First-principles data

TiPdGe(11-20) (No. 187), 8.5 Å thick; r2SCAN+rVV10 (remark: doubtful: it includes the strain energy of another functional's geometry); specific surface energy: 2.0 J m-2
Pt$_{3}$Ni(100) (No. 139), 3.8 Å thick; r²SCAN; magnetic moment: 0.5 μ_B/atom
ScHfZn$_{2}$ (No. 123); PBEsol; Debye temperature from elastic constants: 302.7 K
ZrRhNiIn (No. 216), gallium atom occupying an indium lattice site, substituted fraction x = 1/8; MACE-MPA-0 (machine-learned potential); ΔE$_{sub}$: -0.4 eV
Nb6AlGaC2 (Amm2); r²SCAN; reflectivity R(λ = 589 nm): 52.89 %; n(589 nm): 3.522; n(193 nm): 1.985; extinction coefficient κ (λ = 193 nm): 2.199
NiSO$_{4}$ (No. 63), neutral sulfur self-interstitial, 48-atom host supercell, chemical potentials taken from the elemental phases; HSE06 (remark: not the ground state); energy of formation: 4.2 eV
Y$_{2}$CoAl (No. 123); PET-OMat-S (machine-learned potential); shear modulus (VRH average): 31.45 GPa; Young's modulus E in the Hill approximation: 81.96 GPa; C11: 112.9 GPa; C12: 39.98 GPa; C13: 60.12 GPa; C33: 80.15 GPa
ScPt$_{2}$Zn$_{2}$Ga$_{2}$ (No. 166), neutral zinc antisite on the scandium site, 28-atom host supercell; r2SCAN+D3(BJ)-ATM+SOC; density of electronic states g(E) within roughly 0.4 eV on either side of the Fermi level: 0.360 states/eV per atom